Calculated properties

crystal  symmetry  system  theory  result
Co3 Zn1  #187  -  DFT-PBEsol  DOS within ~0.4 eV of E_F 0.964 states/eV per atom; spin polarisation near the Fermi level -36.00 %; G_H 72.61 GPa; polycrystalline Young's modulus (Hill) 193.7 GPa; C11 288.5 GPa; C12 198.0 GPa
Se2 Te1 Y4  #166  neutral yttrium vacancy defect (6-fold site), 28-atom cell  r²SCAN+SOC  DOS within ~0.4 eV of E_F 0.609 states/eV per atom